Simulation summary

[HSE06] m-HfO₂, magnesium–nitrogen defect pair (Mg_Hf–N_O), ground-state configuration in each charge state (remark: its two charges lie on unlike sites or axes; not checked against measurements): ε(0/+) − Ev = 2.24 eV, ∂(ε(+1/0) − E_VBM)/∂P = -14 meV/GPa, pressure dependence of the (+1/0) level depth below EC, d(EC − ET)/dP = 15 meV/GPa
[HSE06] an adatom of Sn on free-standing monolayer SnO (remark: the defect holds the carrier little better than the perfect sheet does; a charge is only barely stable; such values missed their lab check): ε(2-/-) − Ev = 3.64 eV, Ec − ε(2-/-) = 0.35 eV, ε(-1/-2) vs. vacuum = -2.46 eV